First-principles data

rev-vdW-DF2 gives the CH3NCH(a) → CH3NC(a) + H(a) step on the C49-TiSi2(021) slab terminated by Si (bulk cell with a < c < b) (remark: not checked against measurements) a reaction energy at infinite separation of the adsorbed species of 0.24 eV.
HSE06-D3(BJ)//r2SCAN+rVV10 gives the reaction SiH2(g) + H* → SiH3* (insertion in a surface bond) at a surface Si atom on H-covered Si(001)-2×1, with one C atom just under the site (2.36 nm² cell) (remark: not checked against measurements; a structure isn't fully relaxed) a ΔE_rxn from the separated reactants to the product of -2.99 eV.
optB88-vdW//rev-vdW-DF2 gives SiH4* + Cl* → SiH3* + HCl* on NiSi(111) (Ni/Si termination) (remark: not checked against measurements) a reaction energy at infinite separation of the adsorbed species of 0.73 eV.
rev-vdW-DF2 gives CH3CH2OH* + Cl* -> CH3CH2O* + HCl* on Cu (111) (remark: not checked against measurements) a reaction energy at infinite separation of the adsorbed species of 1.03 eV.
rev-vdW-DF2 gives N(CH3)2* + NH3* → HN(CH3)2* + NH2* on W(110) (remark: not checked against measurements) a reaction energy at infinite separation of the adsorbed species of -0.14 eV.
r2SCAN+rVV10//rev-vdW-DF2 predicts that the chlorine-transfer step Cp2ScCl* + AlH3* → Cp2Sc* + AlH3Cl* on Al3Sc(111) with Al/Sc termination (remark: this method puts whole depositions too far uphill) has a reaction energy at infinite separation of the adsorbed species of 0.46 eV.
r2SCAN+rVV10//rev-vdW-DF2 predicts that the surface reaction cyclo[C(CH2CH3)CH2CH2CH2CH](ads) → cyclo[C(CH2CH3)CH2CH2CHCH](ads) + H(ads) on Co(0001) (remark: not checked against measurements) has a reaction energy at infinite separation of the adsorbed species of -0.10 eV.
r2SCAN+rVV10 predicts that the reaction O-H* + Hf(NMe2)4 → O-Hf(NMe2)3* + HNMe2 (Hf(NMe2)4 = tetrakis(dimethylamido)hafnium) on amorphous InGaZnO4 with 6.9 OH/nm² (1.16 nm² cell) (remark: not checked against measurements; one patch of a glass that a learned potential made; the slab has a lower form) has a reaction energy from the separated reactants to the adsorbed products of -2.91 eV, a reaction energy to the fully separated products, referenced to the separated reactants of -1.93 eV, an E(separated products) − E(separated reactants), with the surface annealed of -2.05 eV and a ΔE_des (gaseous product) of 0.98 eV.
ωB97M-V//r2SCAN+rVV10 gives the reaction Ge-H* + Hf(NMe2)4 → Ge-Hf(NMe2)3* + HNMe2 (Hf(NMe2)4 = tetrakis(dimethylamido)hafnium) on H-terminated Si0.5Ge0.5(100)-(2×1) (one H per dimer atom) (1.22 nm² cell) (remark: not checked against measurements; one random arrangement of the alloy) a reaction energy from the separated reactants to the adsorbed products of -1.16 eV, a reaction energy to the fully separated products, referenced to the separated reactants of -0.43 eV, an E(separated products) − E(separated reactants), with the surface annealed of -0.55 eV and a ΔE_des (gaseous product) of 0.73 eV.
ωB97M-V//r2SCAN+rVV10 predicts that the reaction [C5H7O2]* + RuCpEt(CO)2 → [C5H7O2]Ru(C5H5)Et(CO)* + CO (RuCpEt(CO)2 = dicarbonyl(cyclopentadienyl)(ethyl)ruthenium) at a full inhibitor layer of acetylacetone (enol) (bound by Hacac + NH2* → C5H7O2* + NH3; 3.4 per nm²), less one molecule per cell, on NH2/NH-terminated amorphous Si3N4 (4.3 NH2/nm², 4.3 NH/nm²) (1.16 nm² cell) (remark: not checked against measurements; its edge-sharing tetrahedra may be unusually reactive; one patch of a glass that a learned potential made; the slab has a lower form) has a reaction energy from the separated reactants to the adsorbed products of 0.59 eV.
RPBE//rev-vdW-DF2 predicts that the reaction Al(C2H5)2(EtCp)* → Al(C2H5)(EtCp)* + C2H5* on Al/Co-terminated CoAl(110) (remark: this method puts whole depositions too far uphill; the program warned about an electronic state) has a reaction energy at infinite separation of the adsorbed species of -0.43 eV.
optB88-vdW//rev-vdW-DF2 gives the reaction MoF* → Mo* + F* on Mo/Si-terminated tetragonal MoSi2(110) (remark: this method puts whole depositions too far uphill) a reaction energy at infinite separation of the adsorbed species of 0.79 eV.